| Formula | Symmetry | Case | Theory | Result |
|---|---|---|---|---|
| MnRhAsO | P4/nmm | neutral missing manganese atom (v<sub>Mn</sub>), cell size N<sub>atoms</sub> = 32 | r2SCAN meta-GGA | average DOS within approximately ±0.4 eV of the Fermi level 0.190 states/eV per atom; spin polarization near E<sub>F</sub> 29.44 %; cell spin magnetic moment 5.425 Bohr magnetons; largest on-site spin moment 4.151 Bohr magnetons |
| NbMo<sub>5</sub> | C2/m | tungsten substituting for niobium (W<sub>Nb</sub>), 1 in every 6 substituted | HSE03 | average DOS within approximately ±0.4 eV of the Fermi level 0.458 states/eV per atom |